Task: estimate the HSE06, on the structure from r2SCAN+U, of the electrons alone, at long wavelengths result for stoiberite (V<sub>2</sub>Cu<sub>5</sub>O<sub>10</sub>).
Answer: birefringence 0.142 and refractive index 2.143

Q: What does r2SCANh, of the electrons alone, at long wavelengths give for CdBeGe<sub>2</sub>P<sub>4</sub> in #82?
A: The birefringence is 0.051 and the refractive index is 3.109.

Task: estimate the HSE06, of the electrons alone, at long wavelengths result for Rb<sub>2</sub>As<sub>3</sub> in #69.
Answer: birefringence 0.372 and refractive index 2.213

Task: estimate the r2SCANh, of the electrons alone, at long wavelengths result for Zn<sub>2</sub>HgMg<sub>2</sub>Se<sub>5</sub> in #119.
Answer: birefringence 0.073 and refractive index 2.396

Q: What does r2SCANh, of the electrons alone, at long wavelengths give for Ta<sub>4</sub>K<sub>2</sub>O<sub>11</sub> in #167?
A: The birefringence is 0.070 and the refractive index is 2.148.

Q: What does r2SCANh, of the electrons alone, at long wavelengths give for Bi<sub>2</sub>O<sub>3</sub> in #114?
A: The birefringence is 0.020 and the refractive index is 2.315.
When Bi2O3 (monoclinic, P21/c) is measured, the refractive index is 2.45 (at 589 nm, only one index listed).

Task: estimate the r2SCAN, of the electrons alone, at long wavelengths result for ZnMgS<sub>2</sub> in #115.
Answer: birefringence 0.030 and refractive index 2.130

Task: estimate the r2SCANh, of the electrons alone, at long wavelengths result for ferroelectric NbLiO<sub>3</sub> in #161.
Answer: birefringence 0.063 and refractive index 2.153
Measurements on NbLiO3 (R3c) find a size of the birefringence of 0.09 (single crystal, at 589 nm) and a refractive index of 2.272 (single crystal, at 700 nm).